Simulation summary

Compound, System, Theory, Remark, Segregation energy from a substitutional site in bulk IrAl (negative if bound) [eV]
Si substituting for Al at the Σ3 (111)[1-10] symmetric tilt grain boundary in IrAl with the CsCl structure, "one solute per 0.62 nm² of GB, occupying the most loosely packed Al site", r²SCAN, not checked against measurements, -0.29